An O atom (of a hydroxyl; neighbours Zn at 2.01 Å (which has 4 O), Ga at 2.09 Å (5 O), In at 2.25 Å (6 O); H at 0.990 Å; 0.99 Å from the defect) at interstitial H (charge -1; as a hydroxyl; nearest metals Zn at 2.4 Å, Ga at 2.4 Å, Ga at 2.5 Å, Ga at 2.6 Å and In at 2.7 Å) in amorphous InGaZnO4 of low density (5.53 g/cm³) was studied in r2SCAN (remark: not checked against measurements; a learned potential made the glass; metals trap two of the electrons, and in HSE06 such forms are almost never as stable as charge +1; includes a lasting rearrangement of the glass; without the cell's charged background, about 0.2 eV higher per unit of positive charge; with the core hole its sign may differ), where its initial-state O 1s core-level shift (CLS) from the mean O binding energy in the defect-free film equals 0.56 eV and its initial-state chemical shift of the O 1s XPS binding energy from the same atom's defect-free value equals 0.73 eV.
Within r2SCAN+rVV10//rev-vdW-DF2, the conversion of adsorbed CH2C and adsorbed oxygen into adsorbed CHC and adsorbed OH on Ni(111) (remark: not checked against measurements) is found to have a reaction energy relative to isolated adsorbed species, without coadsorbate interactions of -0.07 eV.
a free-standing (100) film of 6 cation layers cut from polar orthorhombic (Pca21) HfO2 (polar axis c, with 2 × (O replaced by NH) on each face per 25 Å² cell) was studied in PBEsol on r2SCAN+rVV10 geometries (remark: not checked against measurements; sensitive to the arrangement of H), where its absolute vacuum-level difference between the two surfaces equals 0.00 eV.
outward diffusion of B at the Ru/Si-terminated CsCl-type RuSi(110) surface (1.4 B/nm², most stable site at 2.15–4.3 Å depth → most stable site at depth ≤ 2.15 Å) was studied in RPBE on rescaled rev-vdW-DF2 geometries (remark: not checked against measurements), where its ZPE-uncorrected overall barrier equals 2.21 eV.
Within rev-vdW-DF2, an adlayer of Cp on Pt(111) (1.69 nm² cell) (remark: lies above a mixture of thinner and denser layers in rev-vdW-DF2) is found to have an electron work function at a surface coverage of 3.5 nm⁻² of 3.59 eV and an adsorbate Bader charge, averaged over the adlayer, at 3.5 adsorbates/nm² of -0.11 e.
the reaction Al(CH2CHCH2)(N(CH3)2)* → Al(CH2CHCH2)* + N(CH3)2* on Al/Ni-terminated NiAl(110) was studied in harmonic transition-state theory on rev-vdW-DF2 (remark: this method missed its lab check on barriers; the saddle has no imaginary mode on a rigid slab), where its log10(k_f/s⁻¹) at 200 °C equals 3.4, its log10(k_f/s⁻¹) at 300 °C equals 5.2, its log10(k_f/s⁻¹) at 400 °C equals 6.5 and its lg(k_rev/s⁻¹) at 300 °C, site-normalised, unit coverages equals 11.5.
interstitial O at the coincidence interface of Si-terminated CoSi2(111) with two sheets of graphene (interfacial area of 1.10 nm² per solute, 3:7 surface-cell matching, rotated 10.9°, strains of 0.1% and 0.1% applied to the graphene) was studied in RPBE+D4 (remark: the same calculation in r2SCAN missed its lab check; an idealized interface, with no sites tried inside the graphene), where its Rice-Wang strengthening energy per solute atom (negative if embrittling) with the solute on the graphene fracture surface equals 3.52 eV.
Within transition-state theory on optB88-vdW//r2SCAN+rVV10, the reaction [CO2]H* + RuO4 → [CO2]ORuO2(OH)* at a full inhibitor layer of HCOOH (bound by HCOOH + OH* → CHO2* + H2O; 4.1 per nm²), less one molecule per cell, on amorphous SiO2 with 4.1 OH/nm² (supercell area 1.45 nm², p_gas = 10 Pa) (remark: not checked against measurements; one patch of a glass that a learned potential made; the reference layer relaxed to a lower form; the slab has a lower form; with estimated vibrations) is found to have a base-10 logarithm of the per-site net rate in s⁻¹ at 150 °C, assuming no competing reactions of -0.6, a base-10 logarithm of the per-site net rate in s⁻¹ at 250 °C, assuming no competing reactions of -0.4 and a base-10 logarithm of the per-site net rate in s⁻¹ at 350 °C, assuming no competing reactions of -0.4.
Tetrakis(dimethylamido)hafnium adsorbed on a full inhibitor layer of pyridine (bound by pyridine → C5H4N* + ½ H2; 4.6 per nm²), less one molecule per cell, on clean (110) facet of Mo (supercell area 1.54 nm², p_gas = 10 Pa) was studied in transition-state theory on rev-vdW-DF2//r2SCAN+rVV10 (remark: not checked against measurements; with estimated vibrations), where its log10(equilibrium coverage) of the molecularly adsorbed species at 250 °C, as a fraction of sites and with reactions neglected equals -10.9.
Within transition-state theory on r2SCAN+rVV10, one Ar atom in a-SiOₓ (x = 1.75, Si40O70 model) (one amorphous cell, at its Si8O7 ring bottleneck, nearest atom 2.54 Å from the center in the gas-free matrix, minimum penetrant–matrix distance Ar–O 2.77 Å) (remark: not checked against measurements; the glass is a bond-switching model; uncertain by an order of magnitude or more; a real film may be far more permeable) is found to have a log10(P in mol/m/s/Pa) for the given cell, dilute-gas regime, 200 °C of -19.1, a log10(P in mol/m/s/Pa) for the given cell, dilute-gas regime, 400 °C of -17.6 and a log10(P in mol/m/s/Pa) for the given cell, dilute-gas regime, 900 °C of -16.0.
Within r2SCAN, sodium-substituted zincblende Zn0.67Mg0.33O with a cation-site dopant fraction of 4.17% balanced by vacancies at 2.08% of the oxygen positions (cell and ions relaxed to zero stress, single Zn30Mg16Na2O47 SQS cell) (remark: not checked against measurements) is found to have a total energy difference with respect to the wurtzite phase of 35.4 meV per formula unit.
Within r2SCAN ΔSCF on HSE06 geometries, a C atom (bonded to 1 O at 1.48 Å and 3 Si at 1.89 to 1.91 Å; 0.8 Å into the 4H-SiC from the interface at the C face (000-1) of 4H-SiC) in a stack of SiO2 on the polar faces of 4H-SiC (model 3) (remark: atoms' shifts narrowly missed their lab check; one small model of the interface) is found to have a C 1s core-level shift with respect to the mean binding energy in the 4H-SiC interior of 1.67 eV.
the gas-phase dissociation HiPr-fmd → iPr-fmd + H (parent molecule: N,N'-diisopropylformamidine) was studied in ωB97M-V//ωB97X-D3(BJ) (remark: not checked against measurements), where its energy required to break the bond at T = 0 K equals 4.08 eV.
Within ωB97M-V without VV10//ωB97X-D3(BJ), gaseous WSCl3 (name: trichlorosulfidotungsten) is found to have a permanent dipole moment of 0.98 D.
Within r2SCAN, a V(O)-F(O) pair in bixbyite In2O3 (Ia-3, No. 206) (in the lowest-energy configuration along its migration path) (remark: the pair may not be bound; a rival form or path lies close; not checked against measurements) is found to have a lowest principal value of the elastic dipole tensor for q = +3, E_F = E_VBM (positive = expansive) of 5.1 eV, an intermediate principal value of the force dipole tensor (elastic dipole, positive for dilation of the crystal) in the +3 charge state, E_F at the valence band top of 8.0 eV and a highest principal component of the elastic dipole tensor, P_max (charge state +3, Fermi level at the valence band maximum, positive for expansion of the host) of 9.5 eV.
A C atom (bonded to 3 H and Si; one of 6 alike) of intact adsorbed SiMe3(NHSiMe3) on (-111)-oriented monoclinic ZrO2 after surface hydroxylation (4.5 × 10¹⁴ OH/cm² in bridging sites) (coverage = 0.75/nm2) was studied in HSE06 ΔSCF on r2SCAN+rVV10 geometries (remark: its lab check passed, but had no case like this; a bond of the surface opens), where its C 1s XPS binding energy referred to the vacuum level of the surface before adsorption and calibrated to a single measured peak equals 289.23 eV.
Butanal adsorbed on amorphous MoO3, OH coverage 4.1 nm⁻² (native MoOx model) (slab cell with a surface area of 1.46 nm²) was studied in rev-vdW-DF2//r2SCAN+rVV10 (remark: not checked against measurements; one patch of a glass that a learned potential made), where its molecular E_ads, negative for exothermic adsorption equals -0.98 eV.
the gas-phase reaction GaMe2(NiPr2) → GaHMe2 + iPrN=CMe2 was studied in PBE0-D3(BJ), where its magnitude of the imaginary frequency at the transition state equals 623 cm-1, its R_TS(C-H) for bond breaking equals 1.681 Å, its R_TS(Ga-N) for bond breaking equals 2.069 Å and its internuclear distance of the partially formed Ga-H bond in the activated complex equals 1.691 Å.
4H-SiC:Ga (P63mc, 0.781% of Si sites, [Ga] = 3.8×10²⁰ cm⁻³) (periodically repeated neutral dopants, h site coordinated by 4 C, r2SCAN lattice constants of the pristine host, site symmetry 3m, no SOC) was studied in TASK on r2SCAN geometries (remark: not checked against measurements; another form is close in energy, and other methods may prefer it), where its penetration of the Fermi level into the valence band equals 0.070 eV and its CBM position above E_F equals 2.963 eV.
Within rev-vdW-DF2, Mo(CH3NCH2)(N(CH3)2)3 adsorbed on Si-terminated tetragonal MoSi2(112) is found to have a closest Mo(ads)–Si(surf) contact of 2.55 Å, a closest C(ads)–Si(surf) contact of 1.95 Å, a closest N(ads)–Si(surf) contact of 1.84 Å, a largest Mo-N bond length inside the adsorbate of 2.44 Å and a largest C-N bond length inside the adsorbate of 1.48 Å.
The V(Zr) defect in orthorhombic ZrSi2 (Cmcm, No. 63) was studied in RPBE + dilute-defect thermodynamics (remark: the same calculation in r2SCAN missed its lab check on diffusion in compounds), where its apparent activation energy of defect formation at 300 °C in the perfectly stoichiometric compound equals 1.02 eV, its effective formation energy at 300 °C with 0.2 at.% excess Si equals -0.01 eV and its effective formation energy at 300 °C with 0.2 at.% excess Zr equals 3.05 eV.
Within harmonic transition-state theory on optB88-vdW//rev-vdW-DF2, the reaction CHCCHCCH* → CHCCHCC* + H* on Al/Co-terminated CoAl(110) (remark: the same calculation in rev-vdW-DF2 missed its lab check on barriers) is found to have a log10(k_f/s⁻¹) at 200 °C of 5.2, a log10(k_f/s⁻¹) at 300 °C of 6.6, a log10(k_f/s⁻¹) at 400 °C of 7.6 and a lg(k_rev/s⁻¹) at 300 °C, site-normalised, unit coverages of 5.2.
Within HSE06, an interstitial W atom inside a free-standing 2H-WSe2 monolayer at +4% biaxial strain (remark: may be a broken-symmetry spin state; such sites, shapes and spins missed their lab check) is found to have a N_↑ − N_↓ (q = -1) of 1 Bohr magnetons.
Within r2SCAN + T-matrix and Boltzmann transport, the C(Si) defect in beta-Si3N4 (P63/m, No. 176) (neutral charge state, isotropic average) (remark: this method missed its lab check; this method makes the pure crystal's conductivity far too high) is found to have a lattice thermal conductivity κ_L (300 K, 1e17 defects/cm³) of 205 W m-1 K-1, a κ_L at 300 K with 1 × 10¹⁸ defects/cm³ of 204 W m-1 K-1, a lattice thermal conductivity (LTC) with 1 × 10^19 defects/cm^3 at T = 300 K of 198 W m-1 K-1, a κ_L at 300 K with 1 × 10²⁰ defects/cm³ of 159 W m-1 K-1 and a κ_lat(300 K) at a defect concentration of 1×10²¹ cm⁻³ of 82.3 W m-1 K-1.
Within r2SCAN-D4//PBE0-D3(BJ), the gas-phase reaction Ti(tBu)(OMe)3 → TiH(OMe)3 + Me2C=CH2 (remark: not checked against measurements) is found to have a Δ‡H at 298 K (one step) of 143.2 kJ/mol.
Within one-shot HSE06 on r2SCAN+rVV10 orbitals and geometries, a β-Ga2O3 film (C2/m phase, (001) orientation, free-standing, 6 cation layers) (indexed on a 12.2 × 3.0 × 5.8 Å cell, 2×1 cell, with 2 × (O replaced by NH) on each face per 37 Å² cell) (remark: this method missed its lab check; sensitive to the arrangement of H; the k-mesh can miss a band edge) is found to have an E_vac − E_VBM(bulk) averaged over both surfaces of 8.20 eV.
Within optB88-vdW//PBE0-D3(BJ), the gas-phase reaction Al(EtCp)(CH3)2 → Al(cyclo[C(CH2CH2)CHCHCHCH])(CH3) + CH4 (remark: the same calculation in ωB97M-V missed its lab check on main-group barriers) is found to have a one-step enthalpy of activation, 298 K of 184.5 kJ/mol.
the gas-phase ion-pair formation e⁻ + InMe(NH3) → In(NH3)⁺ + CH3⁻ + e⁻ was studied in PBE0-D3(BJ)//ωB97X-D3(BJ) (remark: not checked against measurements), where its thermodynamic threshold (T = 0 K) equals 7.21 eV.
Within r2SCAN, C on O's site next to C on O's site in HfZrO4 (Pc) (polar orthorhombic phase, Hf and Zr in alternate (001) planes, charge -2, at a 4-fold site of O and a 3-fold site of O, C1 symmetry, atom: one of the defect's two C, with 1 C, 2 Hf, 2 Zr and 1 O as neighbours) is found to have a largest eigenvalue of the on-site force-constant matrix (all other atoms held fixed) of 27.6 eV/Å², an on-site force constant along the intermediate principal axis (all other atoms fixed) of 25.2 eV/Å² and a minimum principal value of the onsite force-constant tensor Φ_ii (all other atoms clamped) of 13.5 eV/Å².
an adlayer of EtCp on Al-terminated RuAl(100) (lateral cell area: 1.61 nm²) was studied in rev-vdW-DF2, where its electron work function at a surface coverage of 2.5 nm⁻² equals 3.54 eV, its adsorbate Bader charge, averaged over the adlayer, at 2.5 adsorbates/nm² equals -0.79 e, its electron work function at a surface coverage of 3.1 nm⁻² equals 3.73 eV, its adsorbate Bader charge, averaged over the adlayer, at 3.1 adsorbates/nm² equals -0.78 e, its electron work function at a surface coverage of 4.3 nm⁻² equals 4.06 eV and its adsorbate Bader charge, averaged over the adlayer, at 4.3 adsorbates/nm² equals -0.76 e.
Tricarbonyl(trimethylenemethane)ruthenium adsorbed on a full inhibitor layer of ethanol (bound by EtOH + OH* → C2H5O* + H2O; 4.7 per nm²), less one molecule per cell, on amorphous Ta2O5 with 4.7 OH/nm² (slab cell with a surface area of 1.27 nm²) was studied in optB88-vdW//r2SCAN+rVV10 (remark: not checked against measurements; one patch of a glass that a learned potential made; the slab has a lower form), where its molecular E_ads, negative for exothermic adsorption equals -0.80 eV.
The band of the C-H stretch of CH3 bonded to Al and Si (one mode per cell) at the reacting site after the step SiMe3(NMe2) → SiMe3* + NMe2* on bare AlN(10-10) (A_cell = 0.9 nm²) was studied in r2SCAN+rVV10 (remark: the product may have lower forms), where its ω_harm equals 3056 cm-1, its ν_anh (Morse estimate) equals 2925 cm-1 and its ω_harm (D in place of H) equals 2248 cm-1.